Calculations on monoclinic Al6 Mo1 Ti1 (space group C2/m) with LDA yield a density of states within about 0.4 eV of the Fermi level of 0.318 states/eV per atom.